Computed values

[mTASK] rhombohedral Ca₂AuAs (space group R3m): calculated band gap = 1.00 eV